DFT results

crystal & space group & functional & remark & result \\
\hline
YAu2Cd & Fm-3m & rev-vdW-DF2 & doubtful: it includes the strain energy of another functional's geometry & formation energy -0.70 eV/atom \\
Li3BrI2 & I4/mmm & mTASK & - & calculated band gap 7.61 eV \\
ordered K2Sr2As0.5P0.5Bi & I4mm & r2SCAN meta-GGA & - & mean electron effective mass 0.22 m_e \\
ordered In0.6Ga0.4P & R3m & r2SCAN meta-GGA & - & lattice constant a 4.047 Å; lattice constant c 49.78 Å; density 4.506 g/cm³; mean distance to the nearest neighbour 2.437 Å \\